When the (10-10) surface of 1T-NiTe2 (P-3m1) (16.6 Å film) is calculated with DFT (PBE), the mean distance to the nearest neighbour is 2.567 Å, the distance between the film's outermost nuclei is 15.49 Å and the shortest distance between two atoms is 2.543 Å.
When a thin (11-20)-oriented layer of InScN2 (≈7 Å thick, Sc → Ga substitution at the outermost Sc sites) is calculated with DFT (PBEsol), the computed band gap is 1.36 eV.
When the (11-20) surface of MoP (P63/mmc) (12.9 Å film) is calculated with DFT (PBE), the work function is 4.52 eV.
We ran MACE-MPA-0 (machine-learned potential) on Co2Ir (P-3m1, trigonal) and found that its volume is 12.4 Å³/atom.
When a (010) slab of NbVS4 (Cmmm, orthorhombic) (4.1 Å thick layer) is calculated with PET-OMat-S (machine-learned potential), the surface energy is 0.42 J/m2.
When V_{Te}× (site 5 of 6) in HgCdTe2 (Cm, monoclinic) (relative to the pure elements, supercell of 36 atoms) is calculated with DFT (r2SCAN) (remark: doubtful: it includes the strain energy of another functional's geometry), the defect formation energy is 1.57 eV.
We ran DFT (PBEsol) on GeSi7 (R3) and found that its density of states within about 0.4 eV of the Fermi level is 0.147 states/eV per atom.
When a (11-20) slab of Zn2Mg2S3Se (P3m1, trigonal) (9.8 Å thick layer) is calculated with WC, the electron affinity is 3.26 eV.